Simulation summary

GGA-PBEsol run on rhombohedral Ti3W4(0001) surface (space group R-3m), 12.7 Å film finished: work function = 4.6 eV
GGA-PBEsol run on Pd5Ag (space group P4/mmm) finished: density of states within about 0.4 eV of the Fermi level = 1.390 states/eV per atom
r²SCAN run on monoclinic ordered In0.6Ga0.4P0.2As0.8 (space group Cm), neutral Ga-on-In antisite (next to 2 As and 2 P), 30-atom cell, from the pure elements finished: defect formation energy = -0.1 eV
EV93 run on trigonal LaTlI (space group P-3m1), two-dimensional structure, 2 layers finished: calculated smallest direct gap = 0.887 eV
optB86b-vdW run on orthorhombic PtNi5Al6 (space group Pmmm) finished: density of states within about 0.4 eV of the Fermi level = 0.419 states/eV per atom
rVV10 run on SnPt3S4Se4 (space group Cm), sheet, 1 layer finished: cleavage energy = 0.4 J/m2
r2SCAN+D3(BJ) run on orthorhombic In3Ga3P4As2 (space group Pmm2), neutral P-on-In antisite (next to 2 As and 2 P), 24-atom cell, from the pure elements finished: defect formation energy = 2.4 eV
LDA run on tetragonal PdAu4 (space group I4/m) finished: density of states within about 0.4 eV of the Fermi level = 0.333 states/eV per atom
GAM run on SrGe2I6, neutral missing I atom (next to 3 Ge) in a sheet, 27-atom cell finished: calculated widest gap near the Fermi level = 1.281 eV, calculated gap between filled and empty levels = 0.179 eV
r²SCAN run on monoclinic MgCd3Zn2Te2Se4 (space group Cm) finished: mean electron mass = 0.12 m_e
mBEEF run on orthorhombic ordered In0.2Al0.8P0.4As0.6 (space group Imm2), Mg-for-Al substitution (site 1 of 4), 1 in 12 (remark: doubtful: it includes the strain energy of another functional's geometry) finished: substitution energy = 1.0 eV
HSE run on monoclinic Li4Sr3Ge2N6 (space group C2/m), neutral missing Ge atom, 45-atom cell, from the pure elements (remark: doubtful: it includes the strain energy of another functional's geometry) finished: defect formation energy = 8.0 eV